Simulation summary

zinc-blende mercury(II) selenide(110) surface, 8.9 Å thick film / SevenNet-l3i5 (machine-learned potential) / surface energy: 0.1 J/m²
MgGeP2 (I-42d), (110) surface, 8.2 Å film / SevenNet-0 (machine-learned potential) / surface energy: 0.7 J/m²
titanium monosilicide(100) surface (Cmmm, orthorhombic), 7.2 Å thick film / DFT (PBEsol) (remark: doubtful: it includes the strain energy of another functional's geometry) / surface energy: 1.7 J/m²
ε-Ti2N (P42/mnm), (100) surface, 7.4 Å film / DFT (PBE) / surface energy: 2.7 J/m²
AlB2-type MgB2 (P6/mmm), (11-20) surface, 4.6 Å film / PBE+D3(BJ) (remark: doubtful: it includes the strain energy of another functional's geometry) / surface energy: 3.0 J/m²
InBP2 (R3m), (11-20) surface, 7.4 Å film / PW91 (remark: doubtful: it includes the strain energy of another functional's geometry) / surface energy: 0.1 J/m²
LiMg2Sn(010) surface (Cm, monoclinic), 9.7 Å thick film / DFT-LDA / surface energy: 0.7 J/m²
CoNiCu(100) surface (Imm2, orthorhombic), 6.1 Å thick film / PET-OMat-S (machine-learned potential) / surface energy: 2.2 J/m²
ZrTiCoSi2(100) surface (I-4m2, tetragonal), 7.5 Å thick film / revPBE (remark: doubtful: it includes the strain energy of another functional's geometry) / surface energy: 1.7 J/m²
FeNi6(100) surface (C2/m, monoclinic), 12.4 Å thick film / EAM (force field) / surface energy: 1.9 J/m²
zirconium(III) nitride(10-10) surface (P63/mmc, hexagonal), 5.5 Å thick film / DFT (PBEsol) (remark: doubtful: it includes the strain energy of another functional's geometry) / surface energy: 1.6 J/m²
B2 RuAl (Pm-3m), (110) surface, 10.6 Å film / RPBE (remark: doubtful: it includes the strain energy of another functional's geometry) / surface energy: 2.1 J/m²
ordered In0.5Ga0.5(110) surface (Pm-3m, cubic), 10.0 Å thick film / DFT (PBE) (remark: doubtful: it includes the strain energy of another functional's geometry) / surface energy: 0.3 J/m²
CoNiSi4(100) surface (P4/nmm, tetragonal), 3.8 Å thick film / DFT (PBEsol) / surface energy: 1.7 J/m²
PbCdTe2(11-20) surface (R-3m, rhombohedral), 4.4 Å thick film / DFT (PBEsol) / surface energy: 0.2 J/m²
zinc-blende aluminium antimonide(110) surface, 8.8 Å thick film / MS2 (remark: doubtful: it includes the strain energy of another functional's geometry) / surface energy: 0.7 J/m²
Cd2HgSeTe2(010) surface (Imm2, orthorhombic), 6.9 Å thick film / DFT (PBE) / surface energy: 0.2 J/m²
Fe5Ni(100) surface (Cmmm, orthorhombic), 4.0 Å thick film / EAM (force field) / surface energy: 1.5 J/m²
TiTaAl4(010) surface (Amm2, orthorhombic), 7.7 Å thick film / DFT (PBE) (remark: doubtful: it includes the strain energy of another functional's geometry) / surface energy: 1.7 J/m²
orthorhombic palladium monosilicide(010) surface, 13.8 Å thick film / PET-OMAD-S (machine-learned potential) / surface energy: 1.5 J/m²
MgZnO2 (R-3m), (11-20) surface, 7.6 Å film / PET-OMAD-S+D3(BJ) (machine-learned potential) / surface energy: 2.5 J/m²
Fe3Co2Ni (P4/mmm), (110) surface, 6.0 Å film / DFT (PBEsol) / surface energy: 2.4 J/m²
hcp elemental magnesium(0001) surface, 15.5 Å thick film / DFT (PBEsol) / surface energy: 0.6 J/m² [expt.: Mg (P63/mmc): mean surface energy = 0.79 J/m²]
HfPtSi(110) surface (Pnma, orthorhombic), 8.3 Å thick film / MACE-MPA-0 (machine-learned potential) / surface energy: 2.0 J/m²
wolframite-type scandium orthotantalate(001) surface, 10.2 Å thick film / PET-OMAD-S (machine-learned potential) / surface energy: 1.4 J/m²
ordered Ba0.5Ca0.5Si2(110) surface (C2221, orthorhombic), 6.5 Å thick film / PET-MAD-S 1.6 (machine-learned potential) / surface energy: 0.6 J/m²
Cd4As2S(11-20) surface (P3m1, trigonal), 11.1 Å thick film / DFT (PBE) (remark: doubtful: it includes the strain energy of another functional's geometry) / surface energy: 0.2 J/m²
Fe4Co(10-11) surface (R-3m, rhombohedral), 8.3 Å thick film / EAM (force field) / surface energy: 1.7 J/m²
β-nickel monoaluminide(101) surface, 12.2 Å thick film / MEAM (force field) / surface energy: 1.7 J/m²
ordered W0.6Mo0.4(010) surface (Fmmm, orthorhombic), 6.7 Å thick film / vdW-DF2 (remark: doubtful: it includes the strain energy of another functional's geometry) / surface energy: 2.7 J/m²
Mg2Pt3O8(0001) surface (R-3m, rhombohedral), 14.5 Å thick film / MACE-MPA-0+D3(BJ) (machine-learned potential) / surface energy: 1.0 J/m²
AlB2P2As(11-20) surface (P3m1, trigonal), 5.2 Å thick film / PET-OMAD-S (machine-learned potential) / surface energy: 1.1 J/m²